r2SCAN+U gives NiMg₃O₄ [#221] (remark: without scattering by spins) a mean lattice thermal conductivity with one isotope of each element at 300 K by the Boltzmann equation in r2SCAN+U of 40.23 W/(m K).